{"compound": "YZn2Ga2", "space_group": "I4/mmm", "system": "(100) surface, 10.1 Å film", "method": "DFT-PBEsol", "workfunction [eV]": 4.19}
{"compound": "LaSc5Zn4", "system": "(101) film, about 10 Å thick (on the ordered crystal's own axes), with Zr for the outermost Sc", "method": "DFT-PBEsol", "density of states within about 0.2 eV of the Fermi energy [states/eV per atom]": 1.302}
{"compound": "pseudobrookite TiSc₂O₅", "method": "DFT-PBEsol", "remark": "without LO-TO splitting", "top zone-centre optical mode [cm-1]": 763}
{"compound": "(101̄1) TaTi₂ surface", "space_group": "P6/mmm", "system": "d_slab = 11.3 Å", "method": "DFT-HSE06", "remark": "doubtful: a label or description may not fit the structure that was computed", "workfunction [eV]": 4.52}
{"compound": "Li2VF6", "space_group": "P42/mnm", "system": "neutral Li vacancy, 36-atom cell", "method": "DFT-HSE06", "remark": "doubtful: the result may owe much to the strain of another method's geometry", "calculated largest energy gap near the Fermi level [eV]": 2.183, "calculated energy gap between occupied and unoccupied states [eV]": 0.511}
{"compound": "CdAl₂Ir₂₁", "space_group": "Immm", "method": "DFT-PBEsol", "density of states within about 0.4 eV of the Fermi energy [states/eV per atom]": 0.834, "Ir₇Cd–Ir₇Al mixing energy (Fm3̄m endmembers as reference) [meV atom⁻¹]": -12.41}
{"compound": "SnGe4SiN8", "space_group": "I-4", "system": "In substituting for Ge, 1 in 8", "method": "r²SCAN0", "remark": "doubtful", "calculated largest energy gap near the Fermi level [eV]": 2.616}
{"compound": "Sc₃Se", "system": "(001) thin film, approximately 8 Å thick", "method": "mBEEF", "workfunction [eV]": 3.18}
{"compound": "cubic BaSi₂", "system": "La at the Ba position (La_Ba), sublattice concentration 1/8", "method": "DFT-r2SCAN", "substitution energy [eV]": 0.03}
{"compound": "Pd6AuAg", "space_group": "P4/mmm", "method": "DFT-r2SCAN", "density of states within about 0.4 eV of the Fermi energy [states/eV per atom]": 1.077}
{"compound": "Ni₈Y₃La", "space_group": "Cm", "system": "neutral vacancy on the Ni sublattice (V_Ni) (site 3 of 4), periodic cell with 36 atoms", "method": "DFT-r2SCAN", "density of states within about 0.4 eV of the Fermi energy [states/eV per atom]": 0.648}
{"compound": "Sc₂SbBi", "space_group": "P6₃/mmc", "system": "Ti at the Sc position (Ti_Sc), sublattice concentration 1/16", "method": "PET-OMat-S (machine-learned potential)", "substitution energy [eV]": 1.31}
{"compound": "Ag₂SiO₃", "space_group": "Pmmn", "method": "DFT-HSE06", "remark": "doubtful: it includes the strain energy of another functional's geometry", "enthalpy of formation [eV/atom]": -1.37}
{"compound": "Bi₄InTe₇", "space_group": "P3̄m1", "system": "neutral Te-on-Bi antisite defect (Te_Bi) (site 1 of 2), periodic cell with 36 atoms", "method": "r²SCAN+D3(BJ)", "remark": "doubtful: the average over energy may be far from the value at the Fermi level itself, and can even change the other way", "density of states within about 0.4 eV of the Fermi energy [states/eV per atom]": 0.189}
{"compound": "In₂AuNi", "space_group": "P3̄m1", "method": "DFT-PBEsol", "bulk modulus B [GPa]": 102}
{"compound": "Sr2ScNbO6", "space_group": "C2/m", "system": "neutral O interstitial, 30-atom cell, from the pure elements", "method": "MACE-MPA-0 (machine-learned potential)", "defect formation enthalpy ΔH_f [eV]": 0.96}
{"compound": "(100) Al₂Ag₂Sr surface", "space_group": "I4/mmm", "system": "d_slab = 8.7 Å", "method": "HISS", "remark": "doubtful", "density of states within about 0.2 eV of the Fermi energy [states/eV per atom]": 0.456}
{"compound": "RuCoNi", "space_group": "Pmm2", "system": "(010) surface, 8.9 Å film", "method": "DFT-PBEsol", "density of states within about 0.2 eV of the Fermi energy [states/eV per atom]": 1.493, "spin polarization near E_F [%]": -30.07, "largest local spin magnetic moment μ_spin [Bohr magnetons]": 1.620}
{"compound": "(100) Au₆Pd₂Cr surface", "space_group": "C2/m", "system": "d_slab = 11.5 Å", "method": "DFT (LDA)", "remark": "not the ground state", "workfunction [eV]": 4.97}
{"compound": "AlAg₂Mn₂S₆", "space_group": "C2/m", "method": "DFT-r2SCAN", "remark": "doubtful: it includes the strain energy of another functional's geometry", "enthalpy of formation [eV/atom]": -0.68}
{"compound": "rhombohedral CrCl₃", "system": "2D sheet, layer number N = 1", "method": "rev-vdW-DF2", "ionization potential [eV]": 6.77}
{"compound": "(112̄0) BeNaP surface", "space_group": "P6̄m2", "system": "d_slab = 20.1 Å", "method": "HSE12s", "calculated minimum vertical band gap [eV]": 1.633}
{"compound": "MgZrAl", "space_group": "P-62m", "system": "(10-10) surface, 20.4 Å film", "method": "DFT-PBEsol", "workfunction [eV]": 3.88}
{"compound": "VSr₃N₃", "space_group": "Cmcm", "method": "DFT-HSE06", "calculated largest energy gap near the Fermi level [eV]": 1.788, "calculated energy gap between occupied and unoccupied states [eV]": 1.788}